r2SCAN gives the (100) facet of InSc₂N₃ [P4/nmm, no. 129] (9.6 Å film) a specific surface energy of 2.5 J/m². HSE06 gives the (110) facet of GaZnIr₂ [P4/mmm, no. 123] (12.7 Å film) (remark: doubtful: it includes the strain energy of another functional's geometry) a specific surface energy of 2.1 J/m². PBEsol predicts that the (11-20) surface of KCrSeTe [R3m] (5.9 Å film) has a specific surface energy of 0.5 J/m². MACE-MPA-0 (machine-learned potential) gives the (100) facet of InYO₃ [Pnma, no. 62] (11.6 Å film) a specific surface energy of 1.2 J/m². r2SCAN predicts that the (001) facet of CoHfGe [Pnma, no. 62] (7.1 Å film) has a specific surface energy of 2.4 J/m². r2SCAN gives the (110) facet of InNiPdY [F4̄3m, no. 216] (9.3 Å film) a specific surface energy of 1.1 J/m². MACE-MPA-0 (machine-learned potential) predicts that the (11-20) surface of Cd2ZnSe3 [P3m1] (4.2 Å film) has a specific surface energy of 0.2 J/m². MS-B86bl gives the (100) facet of Ag₅MgSr [I4̄m2, no. 119] (3.6 Å film) (remark: doubtful: it includes the strain energy of another functional's geometry) a specific surface energy of 0.8 J/m². HSE06 gives the (100) surface of PtCu3 [I4/mmm] (3.7 Å film) (remark: doubtful: it includes the strain energy of another functional's geometry) a specific surface energy of 1.6 J/m². r2SCAN gives the (112̄0) facet of Bi₂ZrHf₃P₂ [P3m1, no. 156] (3.8 Å film) a specific surface energy of 1.0 J/m². PBEsol predicts that the (101) surface of ScHf4Rh5 [P4/mmm] (6.3 Å film) has a specific surface energy of 2.3 J/m². PET-OMAD-S (machine-learned potential) predicts that the (100) facet of InZnZr₄ [C2/m, no. 12] (14.6 Å film) has a specific surface energy of 2.0 J/m². r2SCAN+SOC predicts that the (100) facet of Cu₅Au [Cmmm, no. 65] (5.5 Å film) has a specific surface energy of 1.6 J/m². HISS gives the (100) facet of ZnLiKO₂ [C2/m, no. 12] (9.3 Å film) (remark: doubtful: it includes the strain energy of another functional's geometry) a specific surface energy of 0.6 J/m². r2SCAN gives the (100) facet of Ni₂CoMoSi₅ [I4̄m2, no. 119] (3.8 Å film) a specific surface energy of 1.8 J/m². HSE12 gives the (101̄0) facet of Bi₂SrLi₄ [R3̄m, no. 166] (6.9 Å film) (remark: doubtful: it includes the strain energy of another functional's geometry) a specific surface energy of 0.8 J/m². PET-OMat-S (machine-learned potential) gives the (001) facet of Ni₈W [I4/mmm, no. 139] (7.1 Å film) a specific surface energy of 2.6 J/m². MACE-MPA-0 (machine-learned potential) predicts that the (100) facet of Ga₅Co₂Ba [Immm, no. 71] (6.1 Å film) has a specific surface energy of 0.9 J/m². PBEsol gives the (100) facet of MnRaSbF [P4/nmm, no. 129] (9.0 Å film) (remark: not the ground state) a specific surface energy of 0.5 J/m². MACE-MPA-0 (machine-learned potential) gives the (100) surface of AuTlS2 [P4/mbm] (14.8 Å film) a specific surface energy of 0.1 J/m². HSE06 predicts that the (10-10) surface of Ca3AuIn3Ge2 [P-62m] (19.0 Å film) (remark: doubtful: it includes the strain energy of another functional's geometry) has a specific surface energy of 0.8 J/m². HSE12s gives the (100) facet of GaMgAs [C2, no. 5] (14.8 Å film) (remark: doubtful: it includes the strain energy of another functional's geometry) a specific surface energy of 0.5 J/m². PBEsol gives the (010) facet of Gd₂B₃C₂ [Cmmm, no. 65] (13.6 Å film) a specific surface energy of 3.4 J/m². vdW-DF-C09 predicts that the (010) surface of HgZnS2 [Pmc21] (13.8 Å film) has a specific surface energy of 0.5 J/m². r2SCAN gives the (001) facet of ferropseudobrookite (Ti₂FeO₅) (15.0 Å film) a specific surface energy of 1.2 J/m². vdW-DF-C09 predicts that the (100) facet of Zn₄CdS₃Se₂ [I4̄m2, no. 119] (3.9 Å film) (remark: doubtful: it includes the strain energy of another functional's geometry) has a specific surface energy of 0.6 J/m². PET-OMat-S (machine-learned potential) gives the (112̄0) facet of Zr₄CN₃ [P3̄m1, no. 164] (6.4 Å film) a specific surface energy of 2.1 J/m². WC predicts that the (010) facet of Hf₂S₃ [C2/m, no. 12] (21.2 Å film) (remark: doubtful: it includes the strain energy of another functional's geometry) has a specific surface energy of 0.8 J/m². SCAN+rVV10 predicts that the (001) surface of Cs3H2F [Immm] (19.6 Å film) (remark: doubtful: it includes the strain energy of another functional's geometry) has a specific surface energy of 0.3 J/m². PBEsol predicts that the (010) surface of TiMnSb [Pnma] (5.7 Å film) (remark: doubtful) has a specific surface energy of 1.6 J/m². MACE-MPA-0 (machine-learned potential) gives the (100) facet of Pt₇Ti [I4/mmm, no. 139] (9.7 Å film) a specific surface energy of 2.1 J/m². BLYP predicts that the (10-11) surface of LaV6Sn6 [P6/mmm] (4.2 Å film) (remark: doubtful: it includes the strain energy of another functional's geometry) has a specific surface energy of 0.7 J/m².